Simulation summary

PET-OMat-S (machine-learned potential) run on AgBS2 [I-42d] finished: enthalpy of formation = -0.2 eV atom⁻¹